Computed values

Task: estimate the r2SCAN+rVV10 result for bulk polar (Pca21) Hf0.5Zr0.5O2 (ordered alloy, at -2% biaxial strain in its (001) plane) (remark: not checked against measurements).
Answer: edge a of its 12-atom cell 5.140 Å, edge b of its 12-atom cell 4.934 Å and edge c of its 12-atom cell 5.127 Å